{"compound": "α-cristobalite SiO2(101) surface with 4.9 single silanol groups per nm²", "system": "band of the Si-O stretch of OH bonded to Hf and Si (one mode per cell) at the reacting site after the step Hf-O-H* + AlMe3 → Hf-O-AlMe2* + CH4 (earlier: HfCl4 binds at O-H and loses Cl as HCl, then H2O replaces the grafted group's Cl with OH, releasing HCl (three times)), A_cell = 1.6 nm²", "method": "GGA-PBEsol", "remark": "not checked against measurements; the product may have lower forms", "infrared intensity per cell for polarization perpendicular to the surface [km/mol]": 14}
{"compound": "bare GaN(10-10)", "system": "band of the antisymmetric C-H stretch of CH3 bonded to Si (the 3rd highest in wavenumber of 3 such; 2 modes per cell) at the reacting site after the step SiMe3(NMe2) → SiMe3* + NMe2*, 1.0 nm² cell", "method": "GGA-PBEsol", "remark": "not checked against measurements; the product may have lower forms; rough, from few k-points", "IR intensity per cell summed over both in-plane directions [km/mol]": 17}
{"compound": "bare Ru(0001)", "system": "band of the symmetric N-H stretch of NH2 bonded to N and Ru (one mode per cell) at the reacting site after the step N2H4 → NHNH2* + H* (N2H4 dissociates at a bond to H), 1.0 nm² cell", "method": "rev-vdW-DF2", "remark": "not checked against measurements; the product may have lower forms", "infrared intensity per cell for polarization perpendicular to the surface [km/mol]": 1.2}
{"compound": "hydroxylated α-Al2O3(0001), with 15.3 bridging OH per nm²", "system": "band of the Si-O stretch of O bonded to two Al and Si (one mode per cell) at the reacting site after the step O-H* + SiPh(OMe)3 → O-SiPh(OMe)2* + MeOH, 1.4 nm² cell", "method": "r²SCAN+rVV10", "remark": "not checked against measurements; the product may have lower forms", "infrared intensity per cell for polarization perpendicular to the surface [km/mol]": 170}